{"compound": "ordered Ge0.5Si0.5O2", "space_group": "P3121", "method": "G0W0@r²SCAN", "electrons' onset of fast impact ionisation by G0W0 [eV]": 15.3, "holes' onset of fast impact ionisation by G0W0 [eV]": 17.9, "lifetime of electrons 15 eV above the conduction bottom by G0W0 [fs]": 10.7, "calculated band gap by G0W0, as the ionisation rates use it [eV]": 8.11}